First-principles data

According to HSE, NiWF6 (R-3) has a density of 5.419 g/cm³, an average nearest-neighbor distance ⟨dNN⟩ of 1.970 Å, a cell length a of 5.196 Å, a unit cell dimension c of 14.02 Å and an average nearest-neighbor distance at the 6-coordinate W site of 1.964 Å.
At the BEEF-vdW level, KInSe (Cmcm) shows a cell volume per atom of 34.0 Å³/atom.
At the HISS level, InRh2NiC (P4/mmm) shows a bulk modulus B0 of 242 GPa.
According to optB88-vdW, HfMoZrCN2 (Cmcm) has an electronic DOS in a window of about ±0.4 eV centered on the Fermi energy of 0.548 states/eV per atom.
At the rVV10 level, AuAs (P4/nmm) (on the lattice of InAs) shows a lowest optical phonon frequency at Γ (imaginary shown as negative) of -52.34 1/cm.
According to PET-OMat-S (machine-learned potential), hcp Ag (P63/mmc) (+6.75% shear strain between [0001] and [11-20]) (remark: without LO-TO splitting) has a highest phonon wavenumber at q = 0 (without LO–TO splitting) of 162 1/cm.
At the WC level, BaPtGaSn2 (I4mm) shows a formation energy per atom of -0.75 eV per atom.
At the r²SCAN level, Ba3Ti2O7 (Fmm2) (-1.5% uniaxial strain along [010]) shows a static k value of 30.7.
According to TPSS, B5N3AsP (Amm2) (remark: doubtful: it includes the strain energy of another functional's geometry) has a formation energy per atom of -0.36 eV per atom.
According to GGA-PBEsol, NaAlSe2 (C2/c) (+0.8% biaxial strain in the (001) plane) has a cell volume per atom of 24.3 Å³/atom.
At the TM level, CdCN2 (R-3m) shows a calculated band-gap energy of 2.32 eV.
According to HISS, ZnSnSb2 (I-42d) (+0.75% biaxial strain in the (110) plane) has a calculated band-gap energy of 0.78 eV. When unstrained ZnSnSb2 (chalcopyrite, I-42d) is measured, the band gap is 0.4 eV.
At the PBEsol+DMFT level, LaNiSb (P63/mmc) shows a calculated band-gap energy of 0.00 eV.
At the mTASK level, ZrPbPtS6 (P3m1) shows a harmonic mean of the directional hole effective masses of 2.117 m_e.
According to HSE, AlLaAgIn (F-43m) has a calculated band-gap energy of 0.00 eV.
At the GGA-PBEsol level, Sc2S3 (R-3c) (+1.6% biaxial strain in the (11-20) plane, other dimensions held) shows a lowest optical phonon frequency at Γ (imaginary shown as negative) of 111.3 1/cm, an orientationally averaged electronic relative permittivity εr,∞ of 8.640 and a n∞ (orientational average) of 2.939.
At the PBEsol+D3(BJ) level, AlGaTeSe2 (Cm) shows a cell volume per atom of 23.5 Å³/atom.
According to r²SCAN, HfZr2Au (P4/mmm) has a density of 10.89 g/cm³, an average nearest-neighbor distance ⟨dNN⟩ of 3.032 Å, a cell length a of 3.207 Å, a unit cell dimension c of 8.274 Å and an average nearest-neighbor distance at the 8-coordinate Au site of 2.992 Å.
According to GGA-PBEsol, elpasolite Cs2KScCl6 has a cell volume per atom of 31.6 Å³/atom.
At the optB86b-vdW level, LaPdGe (I41md) shows an electronic DOS in a window of about ±0.2 eV centered on the Fermi energy of 0.619 states/eV per atom.
At the DFT-LDA level, SnSO (P21212) shows an electronic DOS in a window of about ±0.4 eV centered on the Fermi energy of 0.098 states/eV per atom.
At the GGA-PBEsol level, In4AsPBi2 (I-4) shows a bulk modulus B0 of 46 GPa.
At the MACE-MPA-0+D3(BJ) (machine-learned potential) level, Sr4PBiO (I4mm) (remark: without LO-TO splitting) shows a highest phonon wavenumber at q = 0 (without LO–TO splitting) of 302 1/cm.
At the PET-MAD-S 1.6 (machine-learned potential) level, Pb4S2SeTe (P4mm) shows a cell volume per atom of 29.9 Å³/atom.
At the BEEF-vdW level, Ba2ZnO3 (Immm) shows a calculated band-gap energy of 1.28 eV.
At the PET-OMat-S (machine-learned potential) level, Ru2Pt (P-6m2) shows a cell volume per atom of 14.4 Å³/atom.
According to r²SCAN, LaNbO4 (C2/m) has a density of 4.878 g/cm³, an average nearest-neighbor distance ⟨dNN⟩ of 1.993 Å, a cell length a of 14.01 Å, a b lattice parameter of 4.011 Å, a unit cell dimension c of 7.439 Å and a β (conventional cell) of 105.4 °. In the lab, LaNbO4 (monoclinic, C2/c) shows a density of 5.906 g/cm³ (powder, X-ray density, XRD unit cell).
According to GGA-PBEsol, Sc2NiAg (P4/mmm) (remark: without LO-TO splitting) has a highest phonon wavenumber at q = 0 (without LO–TO splitting) of 257 1/cm.
At the r²SCAN level, ordered In0.8Ga0.2Sb (Imm2) (+1.2% biaxial strain in the (001) plane) shows a strain energy of 1.883 meV per atom and an average in-plane stress (tensile positive) of 0.740 GPa.
According to r²SCAN, AgCu2Zn4 (I4/mmm) has a cell volume per atom of 14.0 Å³/atom.
According to rMS-RPBEl, Ca2Al2Se5 (P-3m1) (+1.5% biaxial strain in the (0001) plane) has a calculated minimum vertical band gap of 1.221 eV.
According to PET-MAD-S 1.6 (machine-learned potential), Be2Zn2TeSe3 (C2) has a transverse acoustic velocity vT in polycrystalline form of 2.752 km s⁻¹ and a ΘD (elastic) of 329.1 K.